When Rb3TlSi2Se6 (space group P1) is calculated with r2SCAN, the mean Rb–neighbor distance (8 nearest neighbors) is 3.684 Å.